Calculated properties

3C-SiC (F$\bar{4}$3m), Br$_{C}$ center; r²SCAN with HSE06 band edges (remark: a further charge may be stable); highest stable charge: 3 e; lowest stable charge: 0.00 e
low-density amorphous structure of InGaZnO$_{4}$ at 5.53 grams per cubic centimetre, O atom (bonded to 1 In and 2 Ga; 3.95 Å from the defect) at interstitial H (charge -1; as a hydroxyl; nearest metals Ga at 2.4 Å, Zn at 2.5 Å, Zn at 2.5 Å, Zn at 2.9 Å and Ga at 3.1 Å); HSE06 on r²SCAN geometries (remark: such values missed their lab check; a learned potential made the glass; it may ionize in a larger cell; metals trap two of the electrons, and in HSE06 such forms are almost never as stable as charge +1; includes a lasting rearrangement of the glass); quadrupole coupling C_Q of ¹⁷O: 4.26 MHz
Si$_{3}$Ge in the P-4m2 structure with 2.08% substitution of Si by N (7.5×10²⁰ cm⁻³), ordered alloy, periodic array of neutral dopants, site beside 4 Si, at the undoped r2SCAN lattice, site symmetry m, no spin-orbit coupling; r2SCAN meta-GGA (remark: not checked against measurements); magnetic moment per dopant: 1 μB; magnetic moment on N: 0.05 μB; magnetic moment on N's neighbors: 0.24 μB
zinc-blende SiGe (F-43m), vacancy of Ge, an ordered alloy, charge -1, spin 1/2, about Cs symmetry, nucleus: Si with 4 Ge at 2.40 to 2.43 Å, 7.52 Å from the atom with the most spin; DD-PBE0 on HSE06 geometries (remark: a lower, rearranged state exists; the state is in doubt; the ground state is unsure); net spin on the atom (in its Voronoi cell): 0.033 electrons
hafnium oxide HfO$_{2}$ (Pca2$_{1}$), Mg$_{Hf}$ center, in its lowest form at each charge; DD-r²SCAN (remark: not checked against measurements); lowest principal value of the elastic dipole (positive if it expands the crystal) (charge -2, Fermi level at the valence band top): -0.4 eV; middle principal value of the elastic dipole (positive if it expands the crystal) (charge -2, Fermi level at the valence band top): 4.9 eV; highest principal value of the elastic dipole (positive if it expands the crystal) (charge -2, Fermi level at the valence band top): 6.8 eV
gaseous NiMe2, name: dimethylnickel; binary-encounter-Bethe (BEB) theory on Hartree-Fock orbitals with an ωB97M-V threshold (remark: not checked against measurements; its ionization threshold is unsure; Hartree-Fock's electronic state may differ from DFT's; a ground state's spin is unsure); total electron-impact ionization cross section at 70 eV: 9.30 Å²; total electron-impact ionization cross section at 100 eV: 9.12 Å²; total electron-impact ionization cross section at 200 eV: 7.49 Å²; total electron-impact ionization cross section at 500 eV: 4.64 Å²; total electron-impact ionization cross section at 1000 eV: 2.90 Å²
bare Mo(110), reaction SiHMe3 → SiMe3* + H* (dissociative adsorption), 1.12 nm² cell; r²SCAN+rVV10 (remark: this method missed its lab check on barriers; no saddle was found); activation barrier (from the start of the path): 0.00 eV
outward diffusive transport of C at the mixed Al–Ni termination of NiAl(110), 1.4 C atoms/nm², from its most stable site 2.15 to 4.3 Å deep to that up to 2.15 Å deep; rev-vdW-DF2 (remark: not checked against measurements; a whole plane shifted sideways, so it may depend on the slab's size); overall barrier (without zero-point energy): 0.10 eV; zero-point correction to the barrier: -0.04 eV; rate prefactor (300 °C): 8.7e+12 s⁻¹
amorphous In-Ga-Zn oxide (In:Ga:Zn = 2:1:1), Zn atom (bonded to 4 O; 3.90 Å from the defect) at an O vacancy (charge 0; the missing O was bonded to 2 In and 2 Zn; nearest metals Zn at 1.6 Å, Zn at 1.9 Å, In at 2.1 Å, In at 2.5 Å and Ga at 3.4 Å); r2SCAN meta-GGA (remark: such values missed their lab check; a learned potential made the glass); quadrupole coupling C_Q of ⁶⁷Zn: 14.2 MHz; field-gradient asymmetry η: 0.50
Si(111) whose top-layer Si atoms each carry one H, etch step (*Si)GeI3 + HCl(g) → *SiH + GeI3Cl(g) (HCl breaking the last Ge-Si back bond), 1.15 nm² cell; HSE06-D3(BJ)//r²SCAN+rVV10 with a ωB97M-V cluster correction (remark: not checked against measurements); adsorption energy before reaction (negative if bound): -0.24 eV; reaction energy (from the separated reactants to the separated products): 0.38 eV; reaction energy (from the separated reactants to the adsorbed products, before desorption): 0.00 eV; desorption energy of the gaseous product: 0.39 eV
wurtzite-structure (B4) CoO(0001) with 5.7 bridging OH per nm², standing in for the native oxide of cobalt, reaction [C4H9S]* + Ru(EtCp)2 → EtCp* + [C4H9S]Ru(EtCp) (Ru(EtCp)2 = bis(ethylcyclopentadienyl)ruthenium) at a full inhibitor layer of butanethiol (bound by BuSH + OH* → C4H9S* + H2O; 5.7 per nm²), less one molecule per cell,, 1.40 nm² cell, gas at 10 Pa; transition-state theory on rev-vdW-DF2//r²SCAN+rVV10 (remark: not checked against measurements; from a constrained structure, not a true saddle; its electronic state is in doubt; the final products' energy is unknown; this method nearly closes the oxide's gap; with estimated vibrations); log10 of the net rate per site in s⁻¹, ignoring competing reactions (150 °C): -71.4; log10 of the net rate per site in s⁻¹, ignoring competing reactions (250 °C): -58.0; log10 of the net rate per site in s⁻¹, ignoring competing reactions (350 °C): -48.8
orthorhombic SnPd, r2SCAN structure, axes b < a < c; HSE06 hybrid DFT; mean Fermi velocity: 11.0 ×10⁵ m/s
CHCHC* decomposition to CHC* + CH* on an Al-terminated γ-TiAl(110) slab; rev-vdW-DF2; C-C distance in the transition state (breaking bond): 2.00 Å; magnitude of the transition state's imaginary frequency (rigid slab): 386 cm-1; net Bader charge on the adsorbate in the transition state: -3.79 e; zero-point correction to the forward barrier: -0.06 eV
tBuOH adsorbed on fluorinated α-Al2O3(0001), with 15.3 bridging F per nm², coverage 0.73 per nm², intact; r²SCAN+rVV10; net Bader charge on the adsorbate: 0.03 e; vacuum level shift on adsorption: -0.38 eV
dissociation of adsorbed SiI$_{3}$CH$_{3}$ into SiI$_{2}$CH$_{3}$* and I* on Si-terminated Mo$_{3}$Si(110); optB88-vdW//rev-vdW-DF2 (remark: the same calculation in rev-vdW-DF2 missed its lab check); activation barrier from the adsorbed reactant: 0.17 eV; energy of the transition state relative to the gas-phase reactant: -2.02 eV
α-cristobalite SiO2(101) with 4.9 single silanols per nm², etch step (*O)2(*S)SiF + H(g) → (*O)(*S)SiF• + *OH (H• breaking the Si-O back bond, from the O side; S in place of one of the site's O neighbours), 1.63 nm² cell; rev-vdW-DF2//r²SCAN+rVV10 (remark: r2SCAN+rVV10 missed its lab check on barriers; a lower path may exist; semilocal DFT tends to lower or remove radicals' barriers); activation barrier (from the adsorbed state): 1.20 eV; transition-state energy (relative to the separated reactants): 1.12 eV; reverse barrier: 0.60 eV; overall barrier (largest rise from any state to a later one): 1.20 eV